Simulation summary

formula & space group & system & method & remark & result \\
\hline
orthorhombic CaCuSnZn2 & Fmm2 & - & DFT (PBEsol) & - & lattice parameter a 5.846 angstrom; b 5.857 angstrom; lattice parameter c 11.34 angstrom; ρ 6.038 g/cm3; average distance from each atom to its closest neighbor 2.620 angstrom; avg. distance from Cu to its 5 NNs 2.488 angstrom \\
monoclinic NbS4W & P2/m & - & GFN1-xTB (tight binding) & doubtful: the cell and its end members may not have kept one structure & enthalpy of mixing ΔH_mix from the R-3m end members NbS2 and WS2 -35.53 meV per atom \\
CuAgGa4As2Te4 & C222 & - & PET-OMat-S (machine-learned potential) & - & shear sound speed (polycrystalline) 2.067 km s⁻¹; Debye temperature from elastic constants 226.5 K \\
trigonal As3Ga2In2P & P3m1 & uniaxial strain ∥ [0001]: +3.6%, transverse dimensions constant & DFT (PBEsol) & without LO-TO splitting & top zone-centre optical mode 300 cm-1 \\
orthorhombic As4CaK2Rb2Sr3 & Fmm2 & - & r²SCAN+D3(BJ) & - & calculated minimum direct energy gap 1.532 eV \\
orthorhombic HfRuSi & Pnma & - & DFT-LDA & doubtful: the average over energy may be far from the value at the Fermi level itself, and can even change the other way & mean density of states in a window of roughly ±0.4 eV centred on EF 0.476 states/eV per atom \\
monoclinic Li4S3Se3Zr2 & Cm & - & HSE06 hybrid DFT & - & calculated minimum direct energy gap 1.830 eV \\
monoclinic Hf2N6Ti3Zr & C2/m & - & HSE06 hybrid DFT & - & mean density of states in a window of roughly ±0.4 eV centred on EF 0.316 states/eV per atom; maximum phonon frequency at Γ (simulation cell) 556.4 cm-1; enthalpy of mixing ΔH_mix from the R-3m end members HfTiN2 and ZrTiN2 -0.559 meV per atom \\